Computed values

According to HSE06 on r2SCAN+rVV10 geometries, a free-standing (011) film of 5 cation layers cut from polar orthorhombic (Pca21) ZrO2 (polar axis c, bare) (remark: not checked against measurements; includes the effect of the field from its faces' net charge; it may have no barrier to the lower form; only metastable) has a slab energy in excess of the bulk crystal divided by the total area of both surfaces of 1.597 J/m^2 and an energy measured from that of the bulk P21/c monoclinic structure of 816.7 meV per cation. At the LDA on r2SCAN+rVV10 geometries level, an unsupported (100) nanosheet comprising 4 cationic layers of t-Hf0.5Zr0.5O2 (P42/nmc) (indexed on a 3.6 × 3.6 × 5.2 Å cell, Hf and Zr in alternate planes, bare) (remark: not checked against measurements; the film left that phase as it relaxed, and what it became depends on the search) shows a slab energy in excess of the bulk crystal divided by the total area of both surfaces of 1.353 J/m^2, an energy measured from that of the bulk P21/c monoclinic structure of 867.4 meV per cation and an abs. face-to-face vacuum-level offset of 0.00 eV. According to r2SCAN on r2SCAN+rVV10 geometries, an unsupported (101) nanosheet comprising 3 cationic layers of t-HfO2 (P42/nmc) (indexed on a 3.6 × 3.6 × 5.2 Å cell, in-plane lattice relaxed, with areas as cut, bare) (remark: not checked against measurements; the film left that phase as it relaxed, and what it became depends on the search) has a slab energy in excess of the bulk crystal divided by the total area of both surfaces of 1.052 J/m^2, an energy measured from that of the bulk P21/c monoclinic structure of 636.8 meV per cation and an abs. face-to-face vacuum-level offset of 0.00 eV. According to LDA on r2SCAN+rVV10 geometries, a freestanding GaN thin film with (0001) orientation and 4 cation layers derived from the wurtzite structure (P63mc) (bare, faces named by its polarization as cut) (remark: not checked against measurements; the film left that phase as it relaxed, and what it became depends on the search) has a slab energy in excess of the bulk crystal divided by the total area of both surfaces of 2.366 J/m^2, an energy above the bulk wurtzite phase (P63mc) of 648.5 meV per cation and an E_vac(P+ face) − E_vac(P− face) of 0.01 eV.